With r2SCAN, we obtain for orthorhombic Sr$_{4}$Pt$_{3}$Zn (Pmm2) a real part of the dielectric function at 633 nm of 2.4 and an imaginary part of the dielectric function at 633 nm of 14.

With r2SCAN, we obtain for Mn3Rh4Sb (I4/mmm) a ρλ figure of merit along the worst transport axis of 33.0 ×10⁻¹⁶ Ω m² and a transport spin polarisation of 79 %.

With r2SCAN, we obtain for MgZrTi (P4/nmm) a ρ of 4.33 g/cm^3.

Calculations on tetragonal Cs$_{2}$OsF$_{6}$ (cesium hexafluoroosmate(IV)) (I4/mmm) with r2SCAN yield an E_above_hull of 7 meV per atom, an E$_{coh}$ of 4.17 eV atom⁻¹, a ρ of 5.09 g/cm^3 and a formation energy per atom including spin-orbit coupling of -2.524 eV atom⁻¹.

With r2SCAN, we obtain for tetragonal CoRuGa$_{2}$ (P4/mmm) a ρλ figure of merit along the worst transport axis of 15.3 ×10⁻¹⁶ Ω m².

Calculations on RbCr2PaO8 (C2/m) with r2SCAN yield an electron effective mass along [100] of 1.3 m_0, an electron m* (∥ b) of 2.4 m_0 and an electron effective mass along [001] of 30 m_0.

Calculations on hexagonal Ni$_{4}$AlAs$_{3}$ (P$\bar{6}$m2) with r2SCAN yield an imaginary part of the dielectric constant due to interband transitions at 3 eV of 9.6 and an imaginary part of the dielectric constant due to interband transitions at 5 eV of 9.1.

Calculations on cubic KNa$_{2}$Sb (Fm$\bar{3}$m) with r²SCAN+rVV10 yield a ΔH$_{f}$ of -0.59 eV atom⁻¹.

Calculations on Bi10O12(SeO4)3 (C2) with r²SCAN+SOC yield a valence-band spin-splitting energy of 19 meV, a conduction band spin-splitting energy of 46 meV and a CB spin-splitting coefficient α of 0.33 eV Å.

With r2SCAN, we obtain for orthorhombic V$_{12}$IrSn$_{3}$ (Pmmm) a Sn 5p orbital occupancy per atom of 3.2 and a tin 5p band centre (filled states only, Fermi level at zero) of -3.52 eV.

With r²SCAN+U shifted to the HSE06 gap, we obtain for Sr2NiTeO6 (I4/m) a n(E ⊥ c) at 589 nm of 1.98 and a refractive index at 589 nm for light polarized along c of 2.00.

Calculations on trigonal ordered Hf$_{0.25}$Zr$_{0.75}$As$_{0.5}$P$_{0.5}$ (P3m1) with r2SCAN yield a partial DOS of Hf 5d states at E$_{F}$ per eV and Hf atom of 0.41, a partial DOS of Zr 4d states at E$_{F}$ per eV and Zr atom of 0.47, a partial DOS of As 4s states at E$_{F}$ per eV and As atom of 0.005, a partial DOS of As 4p states at E$_{F}$ per eV and As atom of 0.043 and a partial DOS of P 3p states at E$_{F}$ per eV and P atom of 0.030.